C18H12Br2F4N2 (space group P-1)
functional: r2SCAN+rVV10 shifted to the HSE06 gap
refractive index n at 19° from [100] (λ = 589 nm): 1.51
principal refractive index at 589 nm (axis inclined 45° to c): 1.93
real part of the refractive index at 589 nm with the electric field 49° off the b axis: 2.02

Zr₃NbSe₈ (space group R3̄m, no. 166)
functional: r2SCAN+rVV10
PDOS(EF) of zirconium 4d orbitals per eV per atom of Zr: 0.27
PDOS(EF) of niobium 4d orbitals per eV per atom of Nb: 1.27
PDOS(EF) of selenium 4p orbitals per eV per atom of Se: 0.093

CsInUBr6 (space group P-31c)
functional: hybrid DFT (HSE06)
computed minimum direct energy gap: 2.57 eV

VSbS₄ (space group C2/m, no. 12)
functional: r2SCAN+rVV10
bulk elastic modulus: 39 GPa

V₂Cr₄Zn₃C₃ (space group C2/c, no. 15)
functional: DFT (r2SCAN)
bulk resistivity times mean free path along the axis where the product is largest: 188 ×10⁻¹⁶ Ω m²

CsTbZnSe₃ (space group Cmcm, no. 63)
functional: hybrid DFT (HSE06)
remark: 4f levels left out
computed band-gap energy: 2.99 eV

Li₃SrNbN₃ (space group R3̄, no. 148)
functional: DFT (r2SCAN)
distance between the nearest niobium and nitrogen atoms: 1.92 Å
distance between the nearest lithium and nitrogen atoms: 2.01 Å
distance between the nearest strontium and nitrogen atoms: 2.70 Å

Cs₂NiAuBr₆ (space group I4/mmm, no. 139)
functional: hybrid DFT (HSE06)
computed band-gap energy: 1.00 eV

Ag₂MnHCl₆ (space group Pnnm, no. 58)
functional: r2SCAN+U
4d orbital population per Ag atom (occupied states): 9.9
occupied Ag 4d band center relative to the valence band maximum: -1.97 eV
3d orbital population per Mn atom (occupied states): 5.1
occupied Mn 3d band center relative to the valence band maximum: -4.31 eV
1s orbital population per H atom (occupied states): 0.5
occupied H 1s band center relative to the valence band maximum: -6.39 eV

Tl3SCl (space group C2/m)
functional: r2SCAN+rVV10
intralayer electron effective mass: 0.36 m_e
electron DOS mass mde: 0.78 m_e
effective density of states in the conduction band at room temperature: 1.7e+19 per cm³
energy of the next conduction band above the lowest one: 0.57 eV
mh*: 0.60 m_e
hole mass mh along the layers: 0.53 m_e

VCoGe (space group Pnma, no. 62)
functional: hybrid DFT (HSE06)
effective mass of holes mh along the highest-mass direction: 1.9 m_e
m*_DOS,h: 3.0 m_e
valence band effective density of states Nv at room temperature: 1.3e+20 per cm³

La6RuIr2Cl3 (space group C2/m)
functional: r2SCAN+rVV10
Vzz(Ru): -7.53 ×10²¹ V/m²
Ru-site field-gradient asymmetry parameter: 0.08
absolute value of eQV_zz/h at the ruthenium nucleus: 83.7 MHz
highest zero-field quadrupole resonance frequency of the Ru nuclei: 25.1 MHz